Calculated properties

compound & case & theory & remark & result \\
\hline
adsorbate-free Si(001)-(2x1) & band of the antisymmetric N-H stretch of NH2 bonded to Si (one mode per cell) at the reacting site after the step NH3(g) → NH2* + H* (at the two atoms of one dimer (bare Si and bare Si)), cell covering 2.4 square nanometres & r2SCAN+rVV10 & not checked against measurements; this method's intensities are noisy on Si and Ge, and weak ones by twofold or more; the product may have lower forms & infrared intensity (per cell, field normal to the surface) 1.3 km/mol \\
β-Si$_3$N$_4$(0001) with 6.0 NH$_2$/nm² and 6.0 NH/nm² & band of the N-H stretch of weakly hydrogen-bonded NH2 bonded to Hf and Si (the higher in wavenumber of 2 such; one mode per cell) at the reacting site after the step N-HfCl3* + NH3 → N-HfCl2(NH2)* + HCl (earlier: HfCl4 binds at N-H and loses Cl as HCl), cell covering 1.5 square nanometres & r2SCAN+rVV10 & not checked against measurements; the product may have lower forms & infrared intensity (per cell, field normal to the surface) 10 km/mol \\
amorphous SiO$_2$ with 4.1 OH/nm² & band of the bend of SiH bonded to two Cl and O (the lower in wavenumber of 2 such; one mode per cell) at the reacting site before the step O-SiHCl2* + H2O → O-SiHCl(OH)* + HCl (earlier: SiHCl3 binds at O-H and loses Cl as HCl), cell covering 1.5 square nanometres & PBEsol & not checked against measurements; one small patch, and a learned potential made the glass; rough, from few k-points & infrared intensity (per cell, summed over both in-plane directions) 100 km/mol \\
hydroxylated m-HfO$_2$($\bar{1}$11) (2.3 terminal OH and 2.3 μ-OH per nm²) & band of the O-H stretch of OH bonded to Hf (3 modes per cell), cell covering 1.3 square nanometres & r2SCAN+rVV10 & not checked against measurements & infrared intensity (per cell, field normal to the surface) 40 km/mol \\
Ge(100)-(2×1) with 0.5 ML OH and 0.5 ML H (one of each on every dimer, OH all on one side of the row) & band of the rock of CH3 bonded to N (the 2nd highest in wavenumber of 3 such; 3 modes per cell) at the reacting site after the step O-H* + Hf(NMe2)4 → O-Hf(NMe2)3* + HNMe2, cell covering 1.3 square nanometres & PBEsol & not checked against measurements; the product may have lower forms; rough, from few k-points & infrared intensity (per cell, summed over both in-plane directions) 37 km/mol \\
clean AlAs(110) & band of the antisymmetric C-H stretch of CH3 bonded to C (6 modes per cell) at the reacting site after the step AsH2C(CH3)3(g) → AsHC(CH3)3* + H* (at two bonded surface atoms (bare Al and bare As)), 1.4 nm² cell & rev-vdW-DF2 & not checked against measurements; the product may have lower forms & infrared intensity (per cell, field normal to the surface) 44 km/mol \\
surface-hydroxylated α-Al$_2$O$_3$(0001) with both non-bridging (5.1 nm⁻²) and bridging (5.1 nm⁻²) OH & band of the O-H stretch of OH bonded to Al (7 modes per cell), cell covering 1.4 square nanometres & PBEsol & not checked against measurements & infrared intensity (per cell, field normal to the surface) 180 km/mol \\
amorphous Ta$_2$O$_5$ with 4.7 OH/nm² & band of the bend of OH bonded to Ta (mixed with the Ta-O stretch of OH bonded to Ta; the 3rd highest in wavenumber of 3 such; one mode per cell), cell covering 1.3 square nanometres & PBEsol & not checked against measurements; one small patch, and a learned potential made the glass; less sure, as it couples to atoms that were held & infrared intensity (per cell, field normal to the surface) 93 km/mol \\
bare Ru(0001) surface & band of the in-plane vibration of H bonded to three Ru (2 modes per cell) at the reacting site before the step Br* + H* → HBr (earlier: HBr dissociates at a bond to H), cell covering 1.0 square nanometres & rev-vdW-DF2 & not checked against measurements & infrared intensity (per cell, field normal to the surface) 0.0 km/mol \\
Mo(110), with half a layer of O in threefold hollows (2×1) & band of the antisymmetric Mo-O stretch of O bonded to three Mo (the lower in wavenumber of 2 such; 8 modes per cell), cell covering 1.1 square nanometres & PBEsol & not checked against measurements & infrared intensity (per cell, field normal to the surface) 3.9 km/mol \\
GaN(10$\bar{1}$0) surface with each top-layer Ga capped by one OH and each top-layer N by one H & band of the bend of OH bonded to Ga (6 modes per cell), cell covering 1.0 square nanometres & r2SCAN+rVV10 & not checked against measurements & infrared intensity (per cell, field normal to the surface) 170 km/mol \\
hydroxylated ($\bar{1}$11) face of monoclinic-phase ZrO$_2$ with bridge-bonded OH at an areal density of 4.5 nm⁻² & band of the skeletal bend at Zr bonded to Cl and six O (mixed with the Hf-O stretch of O bonded to Hf and two Zr; bend of OH bonded to Hf and Zr; one mode per cell) at the reacting site after the step O-H* + HfCl4 → O-HfCl3* + HCl, cell covering 1.3 square nanometres & rev-vdW-DF2 & not checked against measurements; the product may have lower forms & infrared intensity (per cell, field normal to the surface) 100 km/mol \\
hydroxylated w-ZnO(0001) with a bridging OH density of 5.6 nm⁻² & band of the antisymmetric C-H stretch of CH3 bonded to Si (6 modes per cell) at the reacting site after the step O-H* + SiMe3(NMe2) → O-SiMe3* + HNMe2, cell covering 1.1 square nanometres & r2SCAN+rVV10 & not checked against measurements; the slab has an unscreened polarization field; the product may have lower forms & infrared intensity (per cell, field normal to the surface) 38 km/mol \\
hydroxylated bixbyite-type In$_2$O$_3$(111) (3.4 bridging OH nm⁻²) & band of the bend of OH bonded to two In (one mode per cell) at the reacting site before the step O-H* + MoO2Cl2 → O-MoO2Cl* + HCl, cell covering 1.8 square nanometres & PBEsol & not checked against measurements & infrared intensity (per cell, field normal to the surface) 0.1 km/mol \\
hydroxylated hexagonal La2O3(0001), with 10.0 OH per nm² & band of the bend of OH bonded to three La (the highest in wavenumber of 6 such; one mode per cell), 1.2 nm² cell & PBEsol & not checked against measurements; one of several forms of this termination; rough, from few k-points & infrared intensity (per cell, summed over both in-plane directions) 69 km/mol \\
zinc-blende ZnS(110) slab bearing two intact H$_2$S, one SH and one H for every three surface Zn atoms & band of the S-H stretch of SH2 bonded to Zn (the 2nd highest in wavenumber of 6 such; 3 modes per cell), cell covering 1.2 square nanometres & PBEsol & not checked against measurements & infrared intensity (per cell, field normal to the surface) 24 km/mol \\
bare AlN(10-10) & band of the Al-O stretch of O bonded to Al and Mo (mixed with the Mo-O stretch of O bonded to Al and Mo; motion of the slab's own bonds; one mode per cell) at the reacting site after the step MoO2Cl2 → MoO2Cl* + Cl*, 0.9 nm² cell & r2SCAN+rVV10 & not checked against measurements; the product may have lower forms & infrared intensity (per cell, field normal to the surface) 13 km/mol \\